| Crystal | System | Functional | Substitution energy E_sub [eV] |
|---|---|---|---|
| η-Ti3Cu3O | point defect F(O), 1 in 4 | PBEsol | 2.47 |